ordered InSn$_{0.5}$Ge$_{0.5}$Te$_{2}$ (P2/m, monoclinic); DFT-PBEsol; ΔH$_{f}$: -0.2 eV per atom
ordered ZrNi$_{2}$In$_{0.5}$Ga$_{0.5}$ (P$\bar{3}$m1, trigonal); PET-OMat-S (machine-learned potential); ΔH$_{f}$: -0.5 eV per atom
InGa$_{4}$BAs$_{6}$ (Pm, monoclinic); DFT (LDA); ΔH$_{f}$: -0.1 eV per atom
Ag$_{3}$Au$_{3}$Cu intermetallic (Imm2, orthorhombic); PET-OMat-S (machine-learned potential); ΔH$_{f}$: 0.0 eV per atom
Ba2La4As3N2 (I4/mmm); DFT-r2SCAN; ΔH$_{f}$: -1.5 eV per atom
BaSrLaO$_{3}$ (barium strontium lanthanum oxide) (C2/c, monoclinic); DFT-PBEsol; ΔH$_{f}$: -2.8 eV per atom
ordered CuS$_{0.5}$Te$_{0.5}$ (P4mm, tetragonal), two-dimensional (2D) nanosheet, thickness 1 layer; r²SCAN+D3(BJ); ΔH$_{f}$: 0.0 eV per atom
ordered InSbSe$_{1.5}$Te$_{1.5}$ (C2/m, monoclinic); HSE06+D3(BJ) (remark: doubtful: it includes the strain energy of another functional's geometry); ΔH$_{f}$: -0.3 eV per atom
NbNiAl$_{2}$ intermetallic (I$\bar{4}$m2, tetragonal); DFT-PBEsol; ΔH$_{f}$: -0.3 eV per atom
monoclinic Cu$_{2}$SiS$_{3}$; DFT-HSE06; ΔH$_{f}$: -0.6 eV per atom
LaPdZn (Pnma); DFT-PBEsol; ΔH$_{f}$: -0.7 eV per atom
ordered GaTe$_{0.25}$S$_{0.75}$ (Cm, monoclinic), two-dimensional (2D) nanosheet, thickness 1 layer; r²SCAN+D3(BJ); ΔH$_{f}$: -0.6 eV per atom
Ta$_{3}$Pd intermetallic (Cmmm, orthorhombic); PET-OMat-S (machine-learned potential); ΔH$_{f}$: -0.2 eV per atom
Mo$_{3}$VSe$_{4}$Te$_{4}$ (P3m1, trigonal); mBEEF (remark: doubtful: it includes the strain energy of another functional's geometry); ΔH$_{f}$: -0.5 eV per atom
Ba$_{2}$Au$_{4}$AlGe$_{3}$ (barium gold aluminum germanide) (P$\bar{4}$m2, tetragonal); DFT-HSE06; ΔH$_{f}$: -0.5 eV per atom
Sc$_{6}$GeS$_{5}$ (C2/m, monoclinic); DFT-PBEsol; ΔH$_{f}$: -1.8 eV per atom
Ti$_{4}$RuPd intermetallic (P4/mmm, tetragonal); DFT-PBEsol; ΔH$_{f}$: -0.5 eV per atom
Ag$_{2}$SnSe$_{2}$Te (Cmc2$_{1}$, orthorhombic); DFT (LDA) (remark: doubtful: it includes the strain energy of another functional's geometry); ΔH$_{f}$: 0.0 eV per atom
Cr$_{12}$PdRh$_{3}$ intermetallic (Fm$\bar{3}$, cubic); PET-OMat-S (machine-learned potential); ΔH$_{f}$: 0.1 eV per atom
La$_{2}$InGe (lanthanum indium germanide) (Amm2, orthorhombic); SOGGA (remark: doubtful: it includes the strain energy of another functional's geometry); ΔH$_{f}$: -0.7 eV per atom
Fe$_{4}$PdPtNi$_{10}$ intermetallic (P2/m, monoclinic); MACE-MPA-0 (machine-learned potential); ΔH$_{f}$: -0.1 eV per atom
Ga$_{3}$AlPN$_{2}$As (Pm, monoclinic); rMS-RPBEl; ΔH$_{f}$: -0.3 eV per atom
Sr$_{2}$CuSO$_{2}$ (Immm, orthorhombic); vdW-DF-C09; ΔH$_{f}$: -1.9 eV per atom
Ba$_{4}$GeTeI$_{2}$ (P2/m, monoclinic); SG4; ΔH$_{f}$: -1.4 eV per atom